Computed values

At the PBEsol on r2SCAN geometries level, one impact of a neutral 25 eV Ar atom on p(2×2) buckled-dimer model of the bare Si$_{0.5}$Ge$_{0.5}$(100) surface (incident along the normal, aimed at a point 0.1 Å from the highest Si atom, on a line that passes 0.10 Å from Si 0.9 Å below the top and 1.97 Å from Ge 3.1 Å below the top, slab at 0 K) (remark: not checked against measurements; not converged with the k-mesh; one trajectory, not a mean) shows an E(relaxed slab) + E(departed species at rest) − E(initial slab) − E(free projectile) of 5.07 eV. According to ωB97M-V/SMD//B3LYP-D4, the aqueous cleavage of the Si-As bond of SiH2(OH)-AsH2 (a cluster model of arsenic-doped silicon) by F⁻ with NH4⁺ (3 further explicit waters, etchant at 1 mol/L, its parts already together, associative path) (remark: this method missed its lab check; the change with temperature is unreliable) has a free energy of activation ΔG$_{act}$ (80 °C, max. rise from reactants or any prior minimum) of 47.4 kJ/mol and a lg(k/s⁻¹) per bond from Eyring theory at 80 °C and c(preassociated etchant) = 1 mol/L of 5.9. At the DFT-PBEsol level, layered hexagonal (held flat) Al0.67Sc0.33N with Mg on 2.08% of the cation sites and Si on 2.08% of the cation sites (stress-free, one quasi-random Al30Sc16SiMgN48 cell) (remark: not checked against measurements) shows a lattice constant a of 3.439 Å and a c-axis lattice constant of 4.262 Å. At the RPBE ΔSCF on r2SCAN+rVV10 geometries level, an O atom (bonded to C and Si, and to Mo of the surface; one of 2 alike) of intact adsorbed Si(OEt)4 on 0.5 ML O(3-fold hollow)/Mo(110)-(2×1) (coverage 0.89 per nm²) (remark: its lab check passed, but had no case like this; at best metastable, as a reacted form is lower) shows an O 1s core-level binding energy (CLBE, Fermi-level reference, aligned to one measured peak) of 532.69 eV. At the DFT-HSE06 level, a complex of interstitial C and a Mg atom occupying a Si lattice site (C$_{\mathrm{i}}$–Mg$_{\mathrm{Si}}$) in 4H-SiC (P6$_3$mc, hexagonal) (4H polytype, charge +1, spin 1/2, on the quasi-cubic site of Si, about Cs symmetry, nucleus: Si with 4 C at 1.87 to 1.88 Å, 2.52 Å from the atom with the most spin, mean of 2 alike) (remark: the isotropic part lacks core polarization) shows a smallest-magnitude principal value of the ²⁹Si hyperfine tensor of -41.6 MHz, a ²⁹Si A-tensor principal component of second-largest magnitude of -42.2 MHz and a ²⁹Si HF tensor principal value A$_{ii}$ (largest in magnitude) of -47.7 MHz. According to DFT-r2SCAN, W on Ni's site in amorphous Ni50Zr50 (mean over sites) (remark: a learned potential made the glass) has a q$_{Bader}$(W) of -1.68 e, an atomic volume of W from Bader analysis of 25.4 Å3, an on-site magnetic moment of W of 0 μB and a minimum interatomic distance to W of 2.50 Å. According to r2SCAN+rVV10, polar orthorhombic (Pca21) HfO2 with Y on 6.25% of the cation sites and compensating vacancies on 1.56% of the O sites (clamped to the polar phase's (111) plane at -1% biaxial strain, in its own lowest orientation, one quasi-random Hf30Y2O63 cell) (remark: not checked against measurements) has a relative energy (polar Pca2_1 film = 0) of -0.1 meV per formula unit. According to DFT-r2SCAN, a complex of interstitial O and a Si atom occupying a Hf lattice site (O$_{\mathrm{i}}$–Si$_{\mathrm{Hf}}$) in HfO$_2$ (Pca2$_1$, orthorhombic) (charge +2, at a 3-fold site of O, C1 symmetry, local vibrational mode: the 3rd highest of 4) (remark: its lab check passed, but had no case like this) has a vibrational frequency in the harmonic approximation of 868 1/cm, a harmonic wavenumber for ²⁸Si → ³⁰Si isotopic substitution at the Si atom of the defect of 862 1/cm and a harmonic vibrational wavenumber after ¹⁶O → ¹⁸O substitution of both defect O atoms of 864 1/cm. According to DFT-r2SCAN, a substitutional Ag impurity (AgC) in cubic diamond (C) (net spin 1 μB at charge +2 and 2 μB at charge +1) (remark: the spin is unsure) has a mass-weighted displacement ΔQ between charge states +2 and +1 of 1.11 amu^½ Å and a largest atom displacement on changing charge state, +2/+1 of 0.09 Å. According to HSE06 on r2SCAN geometries, an O atom (bonded to 1 Ga and 2 Zn at 1.81 to 1.93 Å) in a-Ga-Zn-O (cation ratio Ga:Zn = 1:1) (defect-free, quenched sample 4) (remark: such values missed their lab check; a learned potential made the glass) has a ¹⁷O quadrupolar coupling constant C_Q of 5.16 MHz. According to ωB97M-V/SMD//B3LYP-D4, the aqueous cleavage of the Ge-H bond of GeH$_3$-H by HF with H$_3$O⁺ (3 further explicit waters, etchant at 1 mol/L, its parts already together, direct path with no adduct) (remark: this method missed its lab check; ωB97M-V's barriers for Ge and SiGe are far above those from measured etch rates) has a ΔG‡ component at 25 °C from the electronic energy in vacuum of 92.9 kJ/mol, an implicit solvation contribution to the free energy barrier at 25 °C of -1.6 kJ/mol, a zero-point correction to the Gibbs free energy barrier at 25 °C of 2.1 kJ/mol, a thermal enthalpy correction to ΔG‡ (excluding ZPE) at 25 °C of 1.1 kJ/mol and a −TΔS‡ at 25 °C of 39.3 kJ/mol. At the DFT-HSE06 level, a complex of a missing Al atom and a Mg atom occupying an Al lattice site (VAl–MgAl) in AlN (charge 0, spin 1, about Cs symmetry, nucleus: Mg with 4 N at 2.01 to 2.06 Å, part of the defect, 3.11 Å from the atom with the most spin) (remark: the ground state is unsure; may be spin-contaminated) shows a C$_Q$(²⁵Mg) of 5.68 MHz, an electric field gradient asymmetry parameter of 0.38, a Voronoi spin population of the atom of -0.002 electrons, a PAW-sphere s spin population of the atom of 0.001 electrons, a p-orbital spin population in the atom's PAW sphere of 0.001 electrons and an integrated d spin density inside the atomic PAW sphere of -0.002 electrons. At the DFT-HSE06 level, a complex of a N atom occupying an O lattice site and an Al atom occupying a Mg lattice site (NO–AlMg) in MgO (charge +1, spin 1/2, about C2v symmetry, nucleus: Al with 5 O at 1.95 to 1.99 Å and 1 N at 1.98 Å, part of the defect, 1.98 Å from the atom with the most spin) (remark: the isotropic part lacks core polarization) shows a ²⁷Al Fermi contact coupling A$_{iso}$ of -26.0 MHz and an axial part b of the aluminum-27 hyperfine interaction (A∥ = A$_{iso}$ + 2b) of 0.65 MHz. According to DFT-r2SCAN, a complex of a Sn atom occupying an In lattice site and a N atom occupying an O lattice site (SnIn–NO) in InGaZnO$_4$ (P2/m, monoclinic) (with its cations ordered, on the In site with 6 O neighbours at a mean 2.19 Å and the O site with 3 In + 1 Zn neighbours at a mean 2.12 Å, net spin 2 μB at charge +2 and 1 μB at charge +1, in a metastable form at charge +1) (remark: one charge is never the lowest (negative U); the pair isn't bound at some charges; one charge would lose its carrier to a band) has a mass-weighted displacement ΔQ between charge states +2 and +1 of 2.06 amu^½ Å and a largest atom displacement on changing charge state, +2/+1 of 0.10 Å. At the HSE06 ΔSCF on r2SCAN+rVV10 geometries level, a Si atom (in C4H12NSi; bonded to 2 H and N, and to O of the surface) of the adsorbed product of the step O-H* + SiH2(NEt2)2 → O-SiH2(NEt2)* + HNEt2 on Si(100)-(2×1), with one OH and one H on each dimer, and every OH on the same side of the row (coverage 0.85 per nm²) (remark: its lab check passed, but had no case like this; the surface is metastable, as it has a lower form; the product may have lower forms) shows an E$_B$(Si 2p3/2) (adsorbate-free surface E$_{vac}$ = 0, calibrated to one experimental line) of 106.15 eV and a Si 2p3/2 binding energy shift relative to the substrate peak of 2.46 eV. At the TASK level, a Ge vacancy near the interface of SiO2 on Si0.5Ge0.5(001) strained to Si (9.1 Å into the Si0.5Ge0.5 from interface 2, at a site bonded to 2 Ge + 2 Si) (remark: one site in one model; a nearby site is lower; a lower state of another sort isn't counted; not converged with the cell's size; the same calculation in HSE06 missed its lab check) shows a (-1/-2) charge transition level above the VBM of Si$_{0.5}$Ge$_{0.5}$ of 0.33 eV.